First-principles data

SrAs (Immm), (100) surface, 9.1 Å film by r²SCAN => electron affinity 2.49 eV
Hg3Cd4SeTe6 (P1, No. 1), As incorporated on the Te sublattice (site 3 of 6), 1 of 12 replaced by SevenNet-l3i5+D3(BJ) (machine-learned potential) => energy of substitution 0.77 eV
CuGePS (R3m) by HISS => calculated electronic band gap 0.95 eV
AlCuNiTi, (110)-oriented slab, ~8 Å thick, outermost Al replaced by Ir by HSEsol => work function φ 4.85 eV
double perovskite NiMnBi2O6 (P2_1/c, No. 14) by HISS => calculated largest gap near E_F 2.417 eV, calculated E_gap (HOMO-LUMO) 2.417 eV, max. atomic spin moment m_s 2.898 μB
AuLa3S6(110) slab (P-1, No. 2), 3.6 Å thin film by r²SCAN => electron affinity 4.21 eV
Pt2GeSi (Pmc21), neutral Pt vacancy (site 1 of 4), 32-atom cell, from the pure elements by HSE (remark: doubtful: it includes the strain energy of another functional's geometry) => energy of formation 1.84 eV
Fe2Y2CSi2 (C2/m, No. 12), neutral Y vacancy, 28 atoms per supercell, pure elements as reference by HSE (remark: doubtful: it includes the strain energy of another functional's geometry) => energy of formation 4.89 eV
cubic scandium nitride, Ta incorporated on the Sc sublattice, 1 of 16 replaced by r²SCAN => lattice parameter along the a axis 4.494 angstrom, average distance from the impurity site to the 6 nearest atoms 2.162 angstrom, volume change per atom -1.034 %
Al8La3Sr (P3m1, No. 156), Zn incorporated on the Al sublattice (site 1 of 4), 1 of 24 replaced by SCAN+rVV10 (remark: doubtful: it includes the strain energy of another functional's geometry) => energy of substitution 0.24 eV
Ir3Ge (I4/mcm, No. 140) by r2SCAN+SOC => density of states within about 0.4 eV of the Fermi energy 0.583 states/eV per atom
Ti2WRh (P4/mmm), (110) surface, 4.4 Å film by LDA => work function φ 3.80 eV
double perovskite NbAlCa2O6 by r2SCAN+D3(BJ) (remark: doubtful) => directionally averaged hole effective mass (harmonic mean) 3.698 m0
CoPtO2 delafossite, Sb incorporated on the Co sublattice, 1 of 7 replaced by HSE => density of states within about 0.4 eV of the Fermi energy 0.329 states/eV per atom
moncheite (platinum ditelluride) by r²SCAN => lattice parameter along the a axis 4.045 angstrom, c 5.536 angstrom; vs observed: a = 4.01, c = 5.201 Å (CdI2 type)
CoZr2Sc, (100)-oriented slab, approximately 9 Å thick, indexed in the ordered unit cell, with Ir on the outermost Co sites by r²SCAN => work function φ 3.58 eV
HgPb2S3(001) slab (C2/m, No. 12), 12.0 Å thin film by LDA => calculated electronic band gap 0.75 eV
ZnNiLa2O6 (C2/m, No. 12), neutral Ni vacancy, 40 atoms per supercell by r2SCAN+rVV10 (remark: doubtful: the moment doesn't fit the electron count, so bands are partly filled on this k-mesh) => total spin magnetic moment of the cell 3.871 μB, max. atomic spin moment m_s 0.466 μB
Mg3S2Se (Immm), (100) surface, 9.3 Å film by MS-PBEl => γ_surf 0.86 J m-2
Sn2InAu7Sb2 (Fmmm, No. 69), Ga incorporated on the Au sublattice (6-fold site), 1 of 14 replaced by rev-vdW-DF2 (remark: doubtful: it includes the strain energy of another functional's geometry) => energy of substitution 0.05 eV
MgBa2F6 (I4/mmm, No. 139) by SevenNet-0 (machine-learned potential) (remark: without LO-TO splitting) => highest optical phonon frequency at Γ 522 cm^-1
In2Sc3Y3N8 (P2/m, No. 10) by HSE => calculated electronic band gap 1.85 eV
Sn2CoZr6 (P-62m, No. 189), neutral Co-on-Zr antisite defect (14-fold site), 27 atoms per supercell by GGA-PBEsol => density of states within about 0.4 eV of the Fermi energy 1.010 states/eV per atom, spin polarization near E_F -3.75 %, total spin magnetic moment of the cell 1.562 μB, max. atomic spin moment m_s 1.570 μB
Pb2Sn2SeTe3 (Cm, No. 8) by GGA-PBEsol => volume per atom 31.0 Å^3/atom